Computed values

r²SCAN, with a core hole gives Ta3Al (Cmcm) (element: Al) a mean Al 2p3/2 BE (with core hole) of 71.67 eV and a site-to-site spread in Al 2p3/2 binding energy (max − min) of 0.00 eV.
r²SCAN gives ScTi2Pb (Cmcm) a bulk modulus K of 83 GPa.
strained cells' levels (r²SCAN, without spin-orbit coupling) gives tetragonal AgInS2 an electron deformation potential of 4.2 eV.
r²SCAN gives ErZn2(031) surface (Imma) a work function φ of 3.60 eV.
r²SCAN gives HfVSi (P4/nmm) a ratio of the second-largest to the largest principal plasma energy of 1, a solar absorptance of a flat surface of 43 %, a T_vis (daylight, 10 nm thick film) of 21 %, a LSPR quality factor −ε′/ε″ (λ = 633 nm) of 0.00, a reflectance at 633 nm of 56 % and a reflectance contrast between polarisations at 633 nm of 12 points.
DD-RSH-CAM with spin-orbit coupling gives CsSbTeO6 (Imma) a calculated VBM–CBM gap of 4.44 eV.
r²SCAN predicts that BaGe2O5 (Cmce) has an electronic part of the relative permittivity at the r²SCAN level of 3.77.
r²SCAN, for the best-conducting or the mean polarisation predicts that Sc4Se3S (R-3m) has a lowest plasmon energy for the most conductive or the average polarisation of 2.58 eV.
r²SCAN predicts that Sc2AsSe (R-3m) (spin-orbit: if heavy) has a minimum over directions of the phonon-limited resistivity ρ at 300 K (r2SCAN, with SOC correction if any) of 17.68 μΩ-cm, a ratio of worst-direction to best-direction resistivity in r2SCAN, after any SOC correction of 1.25, a ρ_ph(77 K) from Ziman's formula (r2SCAN, with any SOC correction) of 2.24 μΩ-cm, a temperature coefficient of resistivity (TCR) due to electron-phonon scattering at 300 K of 0.377 % per K, a Drude relaxation time at 300 K (r2SCAN, with any spin-orbit correction) of 12.4 fs and a bare plasma frequency from the r2SCAN functional, after any correction for spin-orbit effects of 4.57 eV.
r²SCAN gives NiTeO3(110) surface (Pnma) a γ_surf of 0.61 J m-2.
r²SCAN predicts that Ca2Si3(010) surface (Cmcm) has a γ_surf of 0.58 J m-2.
a model fitted to full electron-phonon transport (PBEsol, on bands fitted to HSE06's, with spin-orbit coupling) predicts that chalcopyrite ZnGeP2 has an optimal orientation-averaged n-type S²σ from a model fitted to full e-ph matrix elements of 33 μW/(cm K²).
r²SCAN predicts that La2Al3Sn (Pmm2) has an energy width of the hyperbolic regime of 0.00 eV, a C* (CIE L*C*h) of 3, a lightness index L* of 73.4, a colour coordinate a* of 3, a color coordinate b* of -1 and a lowest of the three principal plasma energies of 2.93 eV.
r²SCAN predicts that ZnSc4N3 (P63/mmc) has a density ρ of 4.39 g cm⁻³, an energy above the lowest-energy combination of other phases of 68 meV atom⁻¹, a cohesive energy E_c of 5.66 eV atom⁻¹ and a DOS at E_F of 0.38 per eV per atom.
r²SCAN gives ScNiBC (P4/nmm) a mean atomic volume of 10.6 Å³ per atom.
HSE predicts that K3BAs2 (C2/c) has a calculated VBM–CBM gap of 2.08 eV.